## Al2SiO5/GaN(0001) stack, N dangling bond (backed by three Ga) with S in place of the N (charge +1; spin moment 1 μB; 0.6 Å into the GaN from the interface at the N face (000-1) of GaN; nearest its centre are S at 0.0 Å, Ga at 2.2 Å and Ga at 2.3 Å) in a stack
PBEsol on HSE06 geometries results
remark: atoms' shifts narrowly missed their lab check; one small model of the interface; its carriers may lie in a trap of the stack's own
initial-state shift in the 2p binding energy of one gallium atom caused by the defect centered 2.2 Å away: 0.62 eV
initial-state contribution to the defect-induced Ga 2p binding-energy shift ΔEB of an individual atom 2.3 Å from the defect center (algebraically lower of 2 distinct shifts at that distance): 0.47 eV
defect-induced initial-state Ga 2p binding-energy shift for one atom 2.3 Å from the defect center (higher-valued of 2 site types at that distance): 0.55 eV
initial-state shift in the 1s binding energy of one oxygen atom caused by the defect centered 2.9 Å away: 0.14 eV
initial-state contribution to the defect-induced O 1s binding-energy shift ΔEB of an individual atom 3.1 Å from the defect center (algebraically lower of 2 distinct shifts at that distance): 0.27 eV
defect-induced initial-state O 1s binding-energy shift for one atom 3.1 Å from the defect center (higher-valued of 2 site types at that distance): 0.95 eV

## C (Fd-3m), Pt substitutional, total magnetic moment 3 μB for q = -1 and 2 μB for q = -2
HSE results
mass-weighted atomic displacement between the relaxed -1 and -2 charge states: 1.46 amu^½ Å
largest single-atom relaxation between charge states -1 and -2: 0.10 Å

## dimerized silicon (100)-(2×1) whose dimers each carry one hydrogen atom and one NH2 group, the latter always on the same side of the row, reaction N-H* + SiH2(NEt2)2 → N-SiH2(NEt2)* + HNEt2 (first ligand exchange), lateral cell size 1.18 nm²
HSE06-D3(BJ)//r2SCAN+rVV10 with a ωB97M-V cluster correction results
remark: not checked against measurements
adsorption energy prior to reaction (negative values indicate binding): -0.75 eV
ΔE_rxn (separated reactants → separated products): 0.16 eV

## wurtzite AlN (P63mc), Ga on Al's site next to a vacancy of N, charge +2, spin 1/2, about Cs symmetry, nucleus: Ga with 3 N at 1.89 to 1.90 Å, part of the defect and with the most spin
PBEsol on HSE06 geometries results
⁶⁹Ga quadrupole coupling constant: 69.7 MHz
integrated spin magnetization in the atom's Voronoi volume: 0.209 electrons

## amorphous phase of In-Ga-Zn-O with 4:1:1 cation stoichiometry, Zn atom (bonded to 4 O; to 5 O without the defect; 2.51 Å from the defect) at an O vacancy (charge +2; the missing O was bonded to 3 In and 2 Zn; nearest metals In at 2.3 Å, Zn at 2.5 Å, In at 2.5 Å, Zn at 2.5 Å and In at 2.6 Å)
r²SCAN results
remark: such values missed their lab check; a learned potential made the glass; includes a lasting rearrangement of the glass
nuclear quadrupole coupling constant C_Q of ⁶⁷Zn: 19.1 MHz
asymmetry ηQ of the quadrupole coupling tensor: 0.69

## B1 MgO, Fe incorporated on the Mg sublattice, charge +2, spin 2, about D4h symmetry, nucleus: O with 1 Fe at 1.90 Å and 5 Mg at 2.14 to 2.39 Å, 1.9 Å from the atom with the most spin, mean of 4 alike
HSE results
isotropic ¹⁷O hyperfine constant A_iso: -5.25 MHz
A_dip(¹⁷O) (A∥ = A_iso + 2A_dip): 2.86 MHz
¹⁷O NQCC: -5.30 MHz
asymmetry of the EFG tensor: 0.11
integrated spin magnetization in the atom's Voronoi volume: 0.013 electrons
site-projected net spin of s character (PAW sphere): 0.002 electrons

## reaction HCOOH* → HCO* + OH* on Ir(211) precovered with 1.6 hfac per nm², 1.82 nm² cell, hfac: hexafluoroacetylacetonate
rev-vdW-DF2 results
remark: this method missed its lab check on clean surfaces' barriers; the barrier may be too high, as the path starts above the reactants' lowest state; any barrier to entering the layer is left out
transition-state level on the energy profile, with the gas-phase reactant as zero: -0.49 eV

## Ta4N5 (I4/m), Fe impurity, Δμi ≤ 0 and vacancy E_f ≥ 0 as the only bounds on the rich limits, no limits from other compounds
PBEsol on r2SCAN geometries results
remark: not checked against measurements; this route is in doubt
Q_int (equilibrium, Ta-rich, from the most stable site): 5.55 eV
Q_int (equilibrium, N-rich, from the most stable site): 6.37 eV

## P substituting for Si at the coincidence interface of tetragonal MoSi2(110) with TiN(001), solute coverage 1 atom per 1.06 nm², 6:12 coincidence cell, 1.7° rotation, TiN strained 2.7% and -3.8%
RPBE results
remark: not checked against measurements; an idealized interface, with no sites tried inside the TiN
E_seg at the most stable segregation site, relative to a substitutional site in bulk MoSi2 (negative if bound): -0.61 eV

## amorphous phase of In-Ga-Zn-O with 1:3:6 cation stoichiometry, O atom (bonded to 1 In, 1 Ga and 2 Zn; 3.75 Å from the defect) at interstitial H (charge -1; as a hydroxyl; nearest metals Zn at 2.5 Å, Zn at 2.6 Å, In at 2.7 Å, In at 2.8 Å and In at 3.1 Å)
r²SCAN results
remark: such values missed their lab check; a learned potential made the glass; metals trap two of the electrons, and in HSE06 such forms are almost never as stable as charge +1
¹⁷O quadrupole coupling constant (C_Q): -1.61 MHz
asymmetry ηQ of the quadrupole coupling tensor: 0.69

## a layer of atomic F on the Al/Rh-terminated RhAl(110) surface, 10.6 F atoms/nm²
rev-vdW-DF2 results
remark: this method missed its lab check on pure metals; the layer reconstructs the surface, and other reconstructions may be lower; metastable, as a structure with another adatom moved lies lower
per-F average adsorption energy relative to gaseous HF minus one-half gaseous H2, negative if exothermic: -0.90 eV

## β-Si3N4(0001) with surface densities of 6.0 nm⁻² for OH and 6.0 nm⁻² for NH, ordered monolayer of the silanetriol C11H24O3Si (O-H* + R-Si(OH)3 → O-Si(OH)2R* + H2O, R = undec-10-enyl), 2 × 10¹⁴ molecules/cm², 1 per cell
BEEF-vdW on rev-vdW-DF2 geometries results
remark: this kind of calculation missed its lab check; such changes were mostly too negative; the silanes aren't cross-linked
work function shift relative to the uncoated surface, from the vacuum potential step in the absence of band bending: -0.34 eV

## aqueous cleavage of the Si-Ge bond of SiH2-Ge on an edge of a ten-atom cage cut from silicon and capped with H, as on a (100) face, with Si elsewhere (a cluster model of SiGe) by OH⁻, explicit solvation by 3 extra waters, 1 molar etchant, direct channel, not via an adduct
r2SCAN-D4/SMD//B3LYP-D4 results
remark: this method missed its lab check
reactant-complex free energy at 25 °C, referenced to the free reactants: 31.1 kJ/mol
ΔG(separated reactants → TS1) at 25 °C for Si–Ge cleavage with Si–O formation and H transfer: 47.9 kJ/mol
intermediate free energy referenced to the free reactants (bond broken, entering group bonded to the centre, 25 °C): 0.1 kJ/mol
Gibbs free energy of the second transition state (H transfer) relative to the separated reactants at 25 °C: 9.8 kJ/mol
ΔG of the product complex vs. separated reactants (25 °C): -32.8 kJ/mol

## the transition state of the gas-phase protolysis AlH(CH3)2 + HN(CH3)2 → AlH(N(CH3)2)(CH3) + CH4, singlet path
ωB97X-D3(BJ) results
length of the breaking Al–C bond: 2.18 Å
Mayer bond order for the Al-C bond being cleaved: 0.57
length of the breaking H–N bond: 1.36 Å
Mayer bond order for the H-N bond being cleaved: 0.34
Al···N separation in the nascent bond: 1.91 Å
Mayer bond order of the incipient Al···N bond: 0.65

## amorphous In-Zn oxide (In:Zn = 2:1), In atom (bonded to 5 O; 2.88 Å from the defect) at an O vacancy holding two H (charge +2; as one H on metal and a hydroxyl; the missing O was bonded to 4 In; nearest metals In at 1.9 Å, In at 2.0 Å, In at 2.4 Å, In at 2.6 Å and In at 3.3 Å)
r²SCAN results
remark: such values missed their lab check, which had only other elements; a learned potential made the glass; includes a lasting rearrangement of the glass; the sign means little, as η is near 1
quadrupole coupling constant C_Q of ¹¹⁵In: 101 MHz
asymmetry ηQ of the quadrupole coupling tensor: 0.93

## (001)-oriented anatase TiO2 after surface hydroxylation (4.7 × 10¹⁴ terminal OH groups/cm²), Ti atom (in C2H8NOTi; bonded to O and N, and to 2 O of the surface) of the adsorbed product of the step (O)2Ti(NMe2)2* + H2O → (O)2Ti(NMe2)(OH)* + HNMe2 (earlier: Ti(NMe2)4 binds at O-H and loses NMe2 as HNMe2, then the grafted group loses NMe2 as HNMe2 to another O-H), at a coverage of 0.78/nm²
HSE06 ΔSCF on r2SCAN+rVV10 geometries results
remark: not checked against measurements; the real surface's full reconstruction is left out; one NMe2 had taken a further hydrogen beforehand, which the equation doesn't show; the product may have lower forms; less sure, as electrons probably drifted into a level that the hole pulls down; less sure for a transition metal in a compound
core-level Ti 2p3/2 binding-energy shift (relative to Ti bonded to 4 N in gaseous Ti(NMe2)4): 2.89 eV

## o-HfO2 (Pca21), complex of Si incorporated on the Hf sublattice and Si incorporated on the Hf sublattice, charge -2, C1 symmetry, local vibrational mode: the 5th highest of 7
r²SCAN results
remark: may lie within the host's longitudinal optical band
fractional contribution to the mode kinetic energy from an O atom in the neighbourhood of the defect: 0.32
mode kinetic energy fraction on O at 1.69 Å from the defect's Si: 0.12
mode kinetic energy fraction on O at 1.67 Å from the defect's Si: 0.08
fractional contribution to the mode's kinetic energy from the defect silicon atom whose nearest oxygen neighbour is further away: 0.07
proportion of the vibrational mode's kinetic energy carried by the defect Si with the smaller separation from its closest O: 0.06
mode kinetic energy fraction on O at 1.68 Å from the defect's Si: 0.05

## Pt(MeCp)Me3 adsorbed on fluorinated bixbyite Y2O3(111), with 3.1 bridging F per nm², coverage 0.52 per nm², intact
r2SCAN+rVV10 results
Bader net charge on the adsorbed molecule or its fragments: 0.00 e
vacuum level shift ΔE_vac due to adsorption: -0.19 eV

## amorphous phase of In-Ga-Zn-O with 3:2:1 cation stoichiometry, In atom (bonded to 5 O and 1 H; to 6 O without the defect; 1.95 Å from the defect) at an O vacancy holding two H (charge 0; as two H on metals; the missing O was bonded to 1 In and 2 Ga; nearest metals Ga at 2.1 Å, In at 2.1 Å, Ga at 2.4 Å, Ga at 3.2 Å and In at 3.7 Å)
HSE06 on r2SCAN geometries results
remark: such values missed their lab check, which had only other elements; a learned potential made the glass
quadrupole coupling constant C_Q of ¹¹⁵In: 156 MHz

## RP-phase Sr4Ti3O10 with 2 Zr_Ti per 2 f.u., minimum-energy configuration among those examined, no residual stress, sp. gr. P21/c
GGA-PBEsol results
remark: not checked against measurements; the Ruddlesden-Popper cell can't hold tilts that may lower it
theoretical band gap Eg: 2.14 eV

## layered hexagonal (held flat) GaN with Li on 8.33% of the cation sites and Zr on 16.7% of the cation sites, stress-free, one quasi-random Ga36Zr8Li4N48 cell
r²SCAN results
remark: the same calculation in HSE06 missed its lab check
theoretical band gap Eg (counting any defect levels): 1.32 eV

## the reaction Ru(acac)3* → Ru(CH3C(O)CHC(CH2)O)(acac)2* + H* on Ru(0001) precovered with 15.7 Si per nm², 1.59 nm² cell, acac: acetylacetonate
RPBE//rev-vdW-DF2 results
remark: this method puts whole depositions too far uphill; the search may have missed a lower arrangement of the layer
reaction energy E_rxn, non-interacting separate adsorbates: -0.42 eV

## reaction Co(tmeda)(CH3)Cl* → Co(tmeda)Cl* + CH3* on Co(0001), tmeda: tetramethylethylenediamine
harmonic transition-state theory on RPBE//rev-vdW-DF2 results
remark: only an estimate, as no saddle converged
log10 of the rate constant of the forward reaction in s⁻¹ at 200 °C: 3.2
log10 of the rate constant of the forward reaction in s⁻¹ at 300 °C: 4.8
log10 of the rate constant of the forward reaction in s⁻¹ at 400 °C: 5.9

## gaseous IrCp(CO)(thf)⁺, doublet, cation of: carbonyl(cyclopentadienyl)(tetrahydrofuran)iridium
ωB97X-D3(BJ) results
Hirshfeld spin population on the carbonyl ligand: 0.10
Hirshfeld spin population on the tetrahydrofuran ligand: 0.06

## 4H-SiC, complex of Ge incorporated on the Si sublattice and B incorporated on the C sublattice, 4H polytype, charge 0, spin 1/2, on the hexagonal site of Si and the quasi-cubic site of C, about C1 symmetry, nucleus: B with 3 Si at 1.91 to 1.98 Å and 1 Ge at 2.01 Å, part of the defect and with the most spin
HSE results
remark: in a test radical the isotropic part was over 25% off the all-electron value
smallest-magnitude principal value of the ¹¹B hyperfine tensor: -12.0 MHz
boron-11 HFC principal value (second largest in magnitude): -12.7 MHz
boron-11 HFC principal value (largest in magnitude): 53.6 MHz
core spin-polarisation contribution to the ¹¹B Fermi contact term: -28.6 MHz

## a-In-Ga-O (cation ratio In:Ga = 1:5), O atom (bonded to 3 Ga; 3.08 Å from the defect) at an O vacancy with two H 4.2 and 7.2 Å away (charge +2; as one H on metal and a hydroxyl; the missing O was bonded to 3 Ga; the metals nearest to the vacant site are Ga at 1.9 Å, Ga at 2.2 Å, Ga at 2.3 Å, Ga at 3.0 Å and Ga at 3.0 Å)
r²SCAN results
remark: such values missed their lab check; a learned potential made the glass
¹⁷O quadrupole coupling constant (C_Q): 6.35 MHz
asymmetry ηQ of the quadrupole coupling tensor: 0.06

## NH2 adsorbed on hydroxylated monoclinic ZrO2(001), with 7.5 bridging OH per nm², coverage 0.93 per nm², intact
rev-vdW-DF2//r2SCAN+rVV10 results
remark: not checked against measurements
adsorption energy E_ads (negative = exothermic): -1.01 eV

## a single Na adatom on Ta(110)
GGA-PBEsol results
remark: the same calculation in r2SCAN+rVV10 missed its lab check on barriers
adatom migration barrier for hopping in the most favourable direction: 0.034 eV

## bare Cu(100), ordered monolayer of the phosphonic acid C11H23O3P (R-PO(OH)2 → RPO3H* + ½ H2, R = undec-10-enyl), 5.26 molecules per nm², 2 per cell
optB88-vdW on rev-vdW-DF2 geometries results
remark: not checked against measurements; a proton has passed between the heads, so the equation gives their average form
reaction energy per molecule relative to the uncoated surface and gas-phase molecules (negative = favorable): -2.97 eV

## wurtzite GaN (P63mc), complex of a Be interstitial defect and Mn incorporated on the Ga sublattice, most stable configuration of each charge state
DD-r2SCAN results
remark: the pair may not be bound; not checked against measurements
minimum principal component of the elastic dipole tensor, charge state +3, Fermi level at the valence band maximum (positive for expansion): 6.1 eV
elastic dipole tensor, middle principal component, q = +3, EF at VBM, positive if the defect expands the lattice: 9.8 eV
P_max(q = +3, EF = E_VBM), largest eigenvalue of the elastic dipole tensor (positive = expansion): 16.4 eV

## TaP (I41md), free-standing 1.14 nm thick (001) film, 8 atomic layers, unlike faces with the top one Ta-terminated, with 9 O atoms/nm² adsorbed in an ordered layer on the top face
PBEsol on rescaled r2SCAN geometries results
N(EF) per atom of the conductor: 0.245 states/(eV atom)

## LuAlSi (Cmcm), (011) top surface, current in that plane and perpendicular to [100], single crystal with fully diffuse surfaces
r2SCAN + a Boltzmann size-effect model results
remark: not checked against measurements; its bulk resistivity comes from a calculation that missed its lab check
resistivity at 295 K for a film thickness of 5 nm: 50.5 μΩ-cm
resistivity at 295 K for a film thickness of 10 nm: 37.6 μΩ-cm
resistivity at 295 K for a film thickness of 20 nm: 30.4 μΩ-cm